## Ge(100)-(2×1), with one OH and one H on each dimer, and every OH on the same side of the row, surface Ge atom (bonded to O and 2 Ge, and to C of the adsorbate; 1.5 Å below the adsorbate-free surface's top heavy atom) beside reacted C2H4 (inserted into a surface Ge-Ge bond), coverage 0.78 per nm²
PBEsol ΔSCF on r2SCAN+rVV10 geometries results
remark: a 3p hole stands in for the 3d one; other products may be lower
Ge 3d5/2 core ionization energy (relative to the vacuum level of the surface with no adsorbate, calibrated using one experimental peak): 34.46 eV
Ge 3d5/2 relative binding energy (substrate line set to zero): 0.59 eV